{"formula": "AlAsO3", "sg": "R-3", "xc": "HSE06", "theoretical Eg^dir [eV]": 5.70}
{"formula": "Sc3SnO", "sg": "P4/mbm", "xc": "r2SCAN+rVV10", "elongation of the equilibrium crystal shape": 1, "equilibrium crystal shape (ECS) flatness": 1.02, "fractional area of the dominant set of symmetry-equivalent faces on the Wulff polyhedron [%]": 45, "⟨γ⟩_Wulff [J m⁻²]": 1.328, "formation energy E_f of 5 nm NPs [eV/atom]": -1.494, "sphericity of the Wulff shape": 0.95}